First-principles data

| compound | system | functional | remark | core-level Ta 4f7/2 binding energy (from the Fermi level, calibrated to one measured line) [eV] | core-level Ta 4f7/2 binding-energy shift (relative to the substrate's own line) [eV] | initial-state part of the Ta 4f7/2 shift (relative to the substrate's own line) [eV] | final-state (screening) part of the Ta 4f7/2 shift (relative to the substrate's own line) [eV] |
|---|---|---|---|---|---|---|---|
| bare Ta(110) slab | surface Ta atom (bonded to H and 10 Ta; level with the adsorbate-free surface's top heavy atom; one of 2 alike) beside reacted MgCp2 (split into C10H8Mg (on Ta) and 2 × H (on Ta)), 0.81 nm⁻² coverage | r2SCAN ΔSCF on r2SCAN+rVV10 geometries | its lab check passed, but had no case like this; other products may be lower | 21.95 | 0.38 | 0.46 | -0.08 |